Simulation summary

When Sr2SCl2 (space group P63mc) is calculated with r2SCAN, the total magnetic moment per atom is 0.00 μB per atom.
We ran r2SCAN on LuCo3Cu2 (space group P6/mmm) (remark: the magnetic order is undecided) and found that its total magnetic moment per atom is 0.73 μB per atom.
We ran r2SCAN on SrMg4S5 (space group R-3m) and found that its total magnetic moment per atom is 0.00 μB per atom.
We ran r2SCAN on C15b HfNi5 and found that its total magnetic moment per atom is 0.24 μB per atom.
When Cs6La2I7Br5 (space group P1) is calculated with r2SCAN+rVV10, the total magnetic moment per atom is 0.00 μB per atom.
When LiAg3Ru2O6 (space group C2/m) is calculated with PBE, the total magnetic moment per atom is 0.00 μB per atom.
When CsPH2 (space group P2_1/m) is calculated with r2SCAN, the total magnetic moment per atom is 0.00 μB per atom.
When ScNiGe2 (space group Immm) is calculated with r2SCAN, the total magnetic moment per atom is 0.00 μB per atom.
When KZrVF7 (space group Pnna) is calculated with r2SCAN+U (remark: the magnetic order is undecided), the total magnetic moment per atom is 0.30 μB per atom.
When La2Al2I (space group P63/mmc) is calculated with PBE, the total magnetic moment per atom is 0.00 μB per atom.
When Li7AsF4 (space group I4/mmm) is calculated with HSE06, the total magnetic moment per atom is 0.00 μB per atom.
We ran PBE on potassium pyrosulfate (space group P1) and found that its total magnetic moment per atom is 0.00 μB per atom.
When Ag2AuSbS3 (space group Cc) is calculated with r2SCAN+rVV10, the total magnetic moment per atom is 0.00 μB per atom.
We ran r2SCAN+rVV10 on Cs3Ag3Bi2 (space group Cmcm) and found that its total magnetic moment per atom is 0.00 μB per atom.
When Cs2TlBiF6 (space group Fm-3m) is calculated with r2SCAN, the total magnetic moment per atom is 0.00 μB per atom.
We ran PBEsol on LiH6AsO6 (space group P3) and found that its total magnetic moment per atom is 0.00 μB per atom.
When CrMoSb2O6 (space group R3) is calculated with r2SCAN, the total magnetic moment per atom is 0.00 μB per atom.
We ran PBE on BaAlGeBi (space group I4/mmm) and found that its total magnetic moment per atom is 0.00 μB per atom.
When LiPbGaF6 (space group P-31c) is calculated with PBE, the total magnetic moment per atom is 0.00 μB per atom.
We ran PBE on Fe4Pt (space group R-3m) and found that its total magnetic moment per atom is 2.28 μB per atom.
We ran PBE on hP12-WB2 (space group P63/mmc) and found that its total magnetic moment per atom is 0.00 μB per atom.
When Na4MnH6 (space group Im-3m) is calculated with r2SCAN, the total magnetic moment per atom is 0.00 μB per atom.
We ran r2SCAN on antimony trifluoride (space group Pnma) and found that its total magnetic moment per atom is 0.00 μB per atom.
We ran optB86b-vdW on LaInBr4 (space group I4_1/amd) and found that its total magnetic moment per atom is 0.00 μB per atom.